At the PET-OMAD-S (machine-learned potential) level, Cs2TiBrI5 (I4mm) shows an E_f of -1.36 eV atom⁻¹.